{"formula": "PtLiF6", "sg": "R-3", "xc": "DFT-PBE", "remark": "doubtful", "density of states within about 0.4 eV of the Fermi level [states/eV per atom]": 0.608}
{"formula": "Nb2Zr", "sg": "Fd-3m", "case": "substitutional hafnium on the zirconium site, x_Hf = 12.5%", "xc": "DFT-PBEsol", "density of states within about 0.4 eV of the Fermi level [states/eV per atom]": 1.557}
{"formula": "TaZrC2", "sg": "R-3m", "case": "neutral tantalum monovacancy, 28 atoms per supercell", "xc": "optB86b-vdW", "density of states within about 0.4 eV of the Fermi level [states/eV per atom]": 0.256}
{"formula": "Pd2LaGe2", "sg": "I4/mmm", "case": "substitutional barium on the lanthanum site, 1 of 5 replaced", "xc": "LAK", "density of states within about 0.4 eV of the Fermi level [states/eV per atom]": 0.545}
{"formula": "YB6", "sg": "Pm-3m", "xc": "DFT-PBEsol", "remark": "doubtful", "density of states within about 0.4 eV of the Fermi level [states/eV per atom]": 0.125}
{"formula": "TaMoS2Te2", "sg": "P-6m2", "case": "Br substituting for Te, 1 in 8", "xc": "DFT-PBE", "density of states within about 0.4 eV of the Fermi level [states/eV per atom]": 0.441}
{"formula": "MoZrS3Te", "sg": "P3m1", "case": "substitutional hafnium on the zirconium site, 1 of 4 replaced", "xc": "PBE+D3(BJ)", "remark": "doubtful", "density of states within about 0.4 eV of the Fermi level [states/eV per atom]": 0.452}
{"formula": "Bi2O2Te", "sg": "I4/mmm", "case": "neutral tellurium on the bismuth site, 25 atoms per supercell", "xc": "DFT-PBE", "density of states within about 0.4 eV of the Fermi level [states/eV per atom]": 0.130}